{"compound": "a 4-atom Ru cluster on hydroxylated α-Al2O3(0001), with 15.3 bridging OH per nm²", "system": "lowest flat-lying form", "method": "r2SCAN+rVV10", "remark": "its magnetic state differs between methods; the flat form isn't level", "closest Ru···Ru contact within the cluster [Å]": 2.31, "shortest interatomic distance to H in the surface [Å]": 2.31, "sum of the Bader charges of the cluster atoms [e]": 0.11, "net spin magnetisation of the cluster by Hirshfeld partitioning [μB]": 7.9, "binding energy of the cluster to the surface, relative to the free cluster in the same frozen geometry (positive if bound) [eV]": 2.05}
{"compound": "h-BN-like AlN with 50% Sc substitution on the cation sublattice, layers constrained to be planar", "system": "fully relaxed, single Al₂₄Sc₂₄N₄₈ SQS", "method": "r2SCAN+rVV10", "remark": "not checked against measurements", "relative energy (wurtzite phase = 0) [meV per formula unit]": 12.8}